DFT results

| compound | space group | theory | remark | ratio of bulk to shear moduli (K/G) | longitudinal wave velocity [km/s] | vt [km/s] | mean sound speed [km/s] | Debye temperature (ΘD) [K] | minimal lattice thermal conductivity (k_min) [W/mK] |
|---|---|---|---|---|---|---|---|---|---|
| CsH3PO3F | P21/c | r2SCAN+rVV10 | - | 2.50 | 3.22 | 1.65 | 1.85 | 232 | 0.64 |
| Sr-Pd-Cu-In compound Sr2PdCuIn4 | Amm2 | DFT (r2SCAN) | metallic, and in good metals electrons carry most of the heat | 1.83 | 3.52 | 1.98 | 2.20 | 225 | 0.49 |
| La-Y compound LaY | R-3m | DFT (r2SCAN) | metallic, and in good metals electrons carry most of the heat | 1.51 | 3.30 | 1.96 | 2.17 | 198 | 0.38 |
| MnIr2Ga8 | C2/m | DFT (r2SCAN) | metallic, and in good metals electrons carry most of the heat | 1.94 | 4.26 | 2.35 | 2.62 | 299 | 0.73 |
| AgPdF6 | P-1 | DFT (r2SCAN) | - | 2.41 | 3.33 | 1.72 | 1.93 | 242 | 0.67 |
| HfH2S | R3m | DFT (r2SCAN) | - | 1.49 | 5.49 | 3.27 | 3.62 | 485 | 1.4 |
| Y-Mg-Rh-Cu compound Y3Mg3Rh2Cu | P-62m | DFT (r2SCAN) | metallic, and in good metals electrons carry most of the heat | 2.72 | 4.63 | 2.30 | 2.58 | 280 | 0.68 |
| Co-Ir compound Co2Ir | Cm | DFT (r2SCAN) | metallic, and in good metals electrons carry most of the heat | 2.18 | 5.47 | 2.92 | 3.26 | 422 | 1.2 |